Compound & Space group & Theory & Result \\
\hline
Ag$_{5}$AuF$_{4}$ & Cm, monoclinic & r2SCAN shifted to the HSE06 gap & refractive index extrapolated to infinite wavelength 2.37; high-frequency dielectric constant 5.64; refractive index at 589 nm 2.71; long-wavelength birefringence 0.206; birefringence (λ = 589 nm) 0.316; direct absorption onset at α = 1 μm⁻¹ 2.16 eV \\
AuSnGeAs & R3m, rhombohedral & r2SCAN+rVV10 & absorption cross section per unit volume of a small sphere in water from 400 to 700 nm 16 μm²/μm³; absorption cross section per unit volume of a small sphere in water from 700 to 1350 nm 8.7 μm²/μm³ \\
C$_{13}$H$_{16}$N$_{2}$S & P$\bar{1}$, triclinic & r2SCAN+rVV10 & main component V$_{zz}$ of the EFG tensor at S 21.6 ×10²¹ V/m²; (V$_{xx}$ − V$_{yy}$)/V$_{zz}$ at the S site 0.56; S quadrupolar coupling constant C$_{Q}$ (absolute value) 36.3 MHz; highest NQR transition frequency for S 19.1 MHz \\
CuPtCl$_{6}$ & C2/m, monoclinic & r2SCAN+rVV10 & density of states effective mass of holes 4.0 m₀; N$_{V}$ (300 K) 2e+20 cm⁻³; splitting between the top valence band and the next same-spin band 0.50 eV \\
Cu2Sb-type manganese aluminum germanide & P4/nmm, tetragonal & DFT (r2SCAN) & CIE L* 74; a* -1; colour coordinate b* 1; colour coordinate C* (CIELAB) 1 \\
Fe4Ti2O9 & P-1 & r2SCAN+U & d$_{NN}$(Ti–O) 1.86 Å; d$_{NN}$(Fe–O) 1.93 Å \\
RhSnIrO$_{6}$ & P4$_{2}$nm, tetragonal & hybrid DFT (HSE06) & largest absolute integrated magnetization in any Ir atomic sphere 0.78 μB; largest absolute integrated magnetization in any O atomic sphere 0.12 μB \\
BaSrZr2O6 & P4/mmm & DFT (r2SCAN) & E above hull 25 meV per atom; cohesion energy 6.79 eV/atom; calculated density 5.74 g cm⁻³ \\
TlCeP$_{2}$Se$_{6}$ & P2$_{1}$/c, monoclinic & r2SCAN+rVV10 & J$_{s}$ 0.044 T \\
Y8PtIn2 & C2/m & DFT (r2SCAN) & ε$_{1}$ at 633 nm -4.4; imaginary relative permittivity (2nk) at 633 nm 17 \\
LuFeH5 & Cmcm & DFT (r2SCAN) & enthalpy of formation -0.4 eV/atom \\
SbAsSe3 & Pnma & r2SCAN+rVV10 shifted to the HSE06 gap & refractive index extrapolated to infinite wavelength 4.29; high-frequency dielectric constant 18.4; refractive index at 589 nm 5.70; long-wavelength birefringence 0.457; birefringence (λ = 589 nm) 1.742; direct absorption onset at α = 1 μm⁻¹ 1.14 eV \\